Computed values

CuCoNiAl in F-43m by PBE (remark: not the ground state) => density of states within about 0.2 eV of the Fermi level 1.259 states/eV per atom, mean Fermi velocity 2.299 10⁵ m/s, spin polarisation near the Fermi level -60.46 %, largest spin moment on one atom 0.875 μB, Drude plasma energy (mean over directions) 5.334 eV, resistivity times mean free path, ρλ (mean over directions) 6.735 10⁻¹⁶ Ω m²